First-principles data

ordered Na0.5Li0.5H (P4/mmm), +2% (001) biaxial strain, out-of-plane dimension fixed by PBEsol → mean electron mass 0.45 electron masses
ordered LiBr0.75Cl0.25 (Pm-3m), +3.38% shear, axes [001] and [110] by PBEsol → mean electron mass 0.37 electron masses
ordered Hf0.25Zr0.75S2 (I-42m) by PBEsol → mean electron mass 0.22 electron masses
Sn2Pt2S7Se (Cm), -3% axial strain in the [010] direction by PBE → mean electron mass 0.44 electron masses
Sb2SeTe2, atomically thin sheet, isotropic in-plane strain of +0.75% by PBE → mean electron mass 0.10 electron masses
CaCd2P2 (P-3m1), at 3 GPa by PBE+D3 → mean electron mass 0.15 electron masses
Al7Ga2P3As6 (Cm), -1.5% axial strain in the [100] direction by GLLB-SC → mean electron mass 0.35 electron masses
ZrSn4S8Se2 (P3m1), +0.5% (0001) biaxial strain by LDA → mean electron mass 0.53 electron masses
CaMgNCl (I-4m2) by mBJ → mean electron mass 0.33 electron masses
SnSi2O6 (C222), fixed GeSi2O6 cell by PBE → mean electron mass 0.64 electron masses
LaScB2O6 (R-3), -0.75% axial strain in the [11-20] direction by r2SCAN (remark: doubtful) → mean electron mass 5.09 electron masses
MgSiO3 (magnesium metasilicate) (C2/m) by PBEsol → mean electron mass 0.41 electron masses
BaSrHf2O6 (P4/mmm), +2% biaxial strain in the (001) plane, other dimensions held by PBEsol → mean electron mass 0.50 electron masses
Sc2ZnSnO6 (P-6m2) by PBE → mean electron mass 0.37 electron masses
ZrC2O6 (C222) by PBE (remark: doubtful) → mean electron mass 1.81 electron masses
BiSbSe2Te (P2/m) by LDA (remark: doubtful: the gap is so narrow that the bands may be inverted) → mean electron mass 0.09 electron masses
wolframite-type scandium niobate, +2% (001) biaxial strain by r2SCAN → mean electron mass 1.71 electron masses
GaP (gallium phosphide), +3% shear, axes [110] and [001] by PBEsol (remark: doubtful) → mean electron mass 0.33 electron masses [experiment: unstrained GaP (zincblende, F-43m): electron mass = 0.35 m_e (X minimum)]
HfSiC2 (P3m1) by r2SCAN (remark: doubtful) → mean electron mass 0.68 electron masses
HfZrSiO6 (P3m1) by PBEsol → mean electron mass 1.37 electron masses
La2PbS4 (I-42d), -2.4% (110) biaxial strain by PBE (remark: doubtful: the k-points may have missed a band edge, or a crossing of bands) → mean electron mass 1.19 electron masses
PbZn5Se6 (P3m1) by GLLB-SC → mean electron mass 0.86 electron masses
Sc2GaAl2Sb5 (Imm2) by LDA → mean electron mass 0.80 electron masses
Sc3Ga2AlN6 (Cm), at p = 16 GPa by PBE → mean electron mass 0.69 electron masses
TiSnS4 (P3m1) by LDA (remark: doubtful: the gap is so narrow that the bands may be inverted) → mean electron mass 0.74 electron masses
ordered W0.5Mo0.5O2 (Cm), at p = 4.5 GPa by PBE+D3(BJ) (remark: doubtful) → mean electron mass 0.64 electron masses
CsAu3O2 (P-3m1) by r2SCAN → mean electron mass 1.02 electron masses
ordered MoS0.5Se1.5 (P3m1), +1.2% axial strain in the [0001] direction by LDA → mean electron mass 0.66 electron masses
hafnon (hafnium silicate), +2.4% axial strain in the [100] direction by PBE (remark: doubtful) → mean electron mass 2.89 electron masses
ordered In0.25Ga0.75Se (Cm), -0.8% (100) biaxial strain by GLLB-SC → mean electron mass 0.14 electron masses
GdBiV2O8 (I-4m2) by PBE (remark: doubtful) → mean electron mass 2.56 electron masses
In6AlPAs6 (Cm) by r2SCAN → mean electron mass 0.04 electron masses